Computed values

crystal, system, method, remark, result
bare Rh(111), "surface Rh atom (bonded to 9 Rh, and to C and Si of the adsorbate; 0.2 Å above the adsorbate-free surface's top heavy atom; one of 2 alike) beside reacted SiMe3(NHSiMe3) (split into C4H13NSi2 (on Rh) and 2 × CH3 (on Rh)), coverage 1.01 per nm²", r2SCAN on r2SCAN+rVV10 geometries, other products may be lower, "net Bader charge of the rhodium atom in the ground state -0.32 e; Rh Bader charge (core-hole state, incl. hole charge) -0.36 e"
single Rh atom on freestanding pristine graphene, where it lands, r2SCAN+rVV10, -, Bader charge of Rh 0.33 e; m_Hirshfeld(Rh) 0.86 μB; total spin magnetic moment 1 μB; shortest rhodium–carbon distance 2.28 angstrom
"isolated rhodium atom on a free-standing hexagonal BN monolayer with a quadruple vacancy, formed by removing one N atom and the three atoms bonded to it", where it lands, r2SCAN+rVV10, -, Bader charge of Rh 1.00 e; m_Hirshfeld(Rh) 1.30 μB; total spin magnetic moment 3 μB; shortest rhodium–nitrogen distance 1.84 angstrom; shortest rhodium–boron distance 2.46 angstrom